{"compound": "C4H2O3Cl2", "space_group": "P-1", "method": "diffusion Monte Carlo on cohesion (with LDA's fixed nodes, against r2SCAN+rVV10)", "correction by diffusion Monte Carlo to the cohesive energy [eV per atom]": -0.06}
{"compound": "BaSi7P10", "space_group": "P1", "method": "diffusion Monte Carlo on cohesion (with LDA's fixed nodes, against r2SCAN)", "correction by diffusion Monte Carlo to the cohesive energy [eV per atom]": -0.03}
{"compound": "BaSrCa2Si2O8", "space_group": "P-3", "method": "diffusion Monte Carlo on cohesion (with LDA's fixed nodes, against r2SCAN)", "correction by diffusion Monte Carlo to the cohesive energy [eV per atom]": -0.05}
{"compound": "Al2CS", "space_group": "R-3m", "method": "diffusion Monte Carlo on cohesion (with LDA's fixed nodes, against r2SCAN)", "correction by diffusion Monte Carlo to the cohesive energy [eV per atom]": 0.00}
{"compound": "Ca2NCl", "space_group": "R-3m", "method": "diffusion Monte Carlo on cohesion (with LDA's fixed nodes, against r2SCAN+rVV10)", "correction by diffusion Monte Carlo to the cohesive energy [eV per atom]": -0.28}
{"compound": "Ba2O(SO4)", "space_group": "I4/mcm", "method": "diffusion Monte Carlo on cohesion (with LDA's fixed nodes, against r2SCAN)", "correction by diffusion Monte Carlo to the cohesive energy [eV per atom]": -0.11}
{"compound": "Li2SrSiO4", "space_group": "P3121", "method": "diffusion Monte Carlo on cohesion (with LDA's fixed nodes, against r2SCAN)", "correction by diffusion Monte Carlo to the cohesive energy [eV per atom]": 0.02}
{"compound": "Mg4SiS6", "space_group": "Cc", "method": "diffusion Monte Carlo on cohesion (with LDA's fixed nodes, against r2SCAN)", "correction by diffusion Monte Carlo to the cohesive energy [eV per atom]": -0.03}